[r2SCAN+SOC] Al5 Nb1 Ru6 in Immm, (001) face, 19.1 Å thin film: work function φ = 4.72 eV
[DD-PBE0] Ba1 O16 Ta6 in Amm2, P substituting for O (site 4 of 10), 1/32 substitution: calculated largest energy gap near the Fermi level = 2.268 eV, calculated HOMO-LUMO energy gap ΔEHL = 2.268 eV, total spin moment per cell = 1 μB, largest single-site spin moment (m_max) = 0.486 μB
[r²SCAN] β-diniobium carbide in P-31m, N substituting for C (site 2 of 2), 1/9 substitution: energy of substitution = -1.44 eV
[r²SCAN] MnAgIn2Te4 in I-42m, Mo substituting for Mn, 1 in 4: lattice parameter a = 6.590 Å, unit-cell edge length c = 12.81 Å, average bond length at the dopant site (4 nearest neighbors) = 2.669 Å, volumetric strain based on volume per atom = 0.193 %
[r²SCAN] Bi2 Cu1 U1 in P4/nmm, (100) face, 4.5 Å thin film (remark: not the ground state): work function φ = 4.16 eV
[HSE] Al4 Ir1 Ni2 Rh1 in P4/mmm, (110) face, 6.2 Å thin film: calculated band gap Eg = 0.00 eV
[GGA-PBEsol] Ag1 Pt1 in P4/nmm, (110) face, 5.9 Å thin film: work function φ = 5.01 eV
[r²SCAN] Zr5Ge3 in P63/mcm, Sb substituting for Ge, 1 in 12: density of states within about 0.4 eV of the Fermi energy = 0.518 states/eV per atom
[HSE03] Mo3 N2 in R-3c, (10-11) face, 8.3 Å thin film: calculated band gap Eg = 0.00 eV
[SevenNet-0 (machine-learned potential)] Al1 Mg2 S8 Ti3 in R-3m, neutral Mg antisite on the Ti site, 28-atom supercell, referenced to the pure elements: formation energy = 0.04 eV
[r2SCAN+D3(BJ)] Bi1 Te2 in C2/m, neutral Bi antisite on the Te site (site 4 of 4), 36-atom supercell, Te-rich conditions: formation energy = 1.15 eV
[HSE] Fe11Si in Cmmm: net spin moment = 2.44 μB per atom